- orthorhombic W$_{2}$C, [001] axis strained uniaxially by +1.6%: PET-OMat-S (machine-learned potential) lowest q = 0 optical phonon frequency ν$_{opt}$ (minus sign if imaginary) 100.0 cm^-1
- GeSiCSn [P3m1, trigonal]: r2SCAN volume 18.5 Å3/atom
- Cd$_{4}$Zn$_{4}$Te$_{7}$Se [P3m1, trigonal]: PBEsol E$_{f}$ -0.39 eV atom⁻¹
- ZnO [F-43m]: r2SCAN calculated minimum direct energy gap 1.138 eV [measured: band gap 3.27 eV (zinc blende)]